Simulation summary

* Mo3ReS7Te (P3m1), neutral antisite rhenium on the molybdenum sublattice (site 1 of 3), supercell size: 36 atoms: rev-vdW-DF2 average DOS within approximately ±0.4 eV of the Fermi level 0.373 states/eV per atom
* NbSe4V (P-6m2): DFT (PBE) average DOS within approximately ±0.4 eV of the Fermi level 0.575 states/eV per atom, spin polarisation in the vicinity of the Fermi level -12.75 %, maximum site-projected spin moment 1.101 μB
* C3Hf2Zr (P-3m1): DFT (PBE) average DOS within approximately ±0.4 eV of the Fermi level 0.147 states/eV per atom
* C2HfZr (R-3m), nitrogen substituting for carbon, site fraction 1/14: revPBE average DOS within approximately ±0.4 eV of the Fermi level 0.150 states/eV per atom
* AgAl (R-3m): r2SCAN meta-GGA average DOS within approximately ±0.4 eV of the Fermi level 0.335 states/eV per atom
* GaPt (C2): DFT (PBEsol) (remark: doubtful: the k-mesh, or the interpolation on it, may be too coarse) average DOS within approximately ±0.4 eV of the Fermi level 0.323 states/eV per atom
* Si2CGe (P-4m2): r2SCAN+D3(BJ)-ATM+SOC average DOS within approximately ±0.4 eV of the Fermi level 0.161 states/eV per atom
* Au10SbAs (R32): DFT (PBEsol) average DOS within approximately ±0.4 eV of the Fermi level 0.332 states/eV per atom
* NbO4V (I41md), neutral antisite niobium on the vanadium sublattice, supercell size: 36 atoms: r2SCAN meta-GGA average DOS within approximately ±0.4 eV of the Fermi level 0.255 states/eV per atom, spin polarisation in the vicinity of the Fermi level 81.38 %, total spin magnetic moment of the cell 12 μB, maximum site-projected spin moment 1.700 μB
* N2TiZr (R-3m), neutral hydrogen interstitial, supercell size: 32 atoms: DFT (PBE) average DOS within approximately ±0.4 eV of the Fermi level 0.367 states/eV per atom
* Sn3C2Ge (P63mc), Ga substituting for Sn (next to 4 C), 16.7% Ga: DFT-LDA average DOS within approximately ±0.4 eV of the Fermi level 0.133 states/eV per atom
* C5HfMo2Nb2 (Imm2): DFT (PBEsol) average DOS within approximately ±0.4 eV of the Fermi level 0.448 states/eV per atom
* Ag2Na (Fd-3m), tungsten substituting for sodium, site fraction 1/8: DFT (PBEsol) average DOS within approximately ±0.4 eV of the Fermi level 0.492 states/eV per atom
* Ta2N (ditantalum nitride) (P-3m1), selenium substituting for nitrogen, site fraction 1/9: DFT (PBEsol) average DOS within approximately ±0.4 eV of the Fermi level 0.445 states/eV per atom
* CrFeTe2 (P3m1): DFT (PBEsol) average DOS within approximately ±0.4 eV of the Fermi level 0.888 states/eV per atom, spin polarisation in the vicinity of the Fermi level -7.45 %, maximum site-projected spin moment 3.440 μB
* Janus PtSSe (P3m1), chlorine substituting for sulfur, Cl doping level: 25%: r2SCAN+rVV10 average DOS within approximately ±0.4 eV of the Fermi level 0.303 states/eV per atom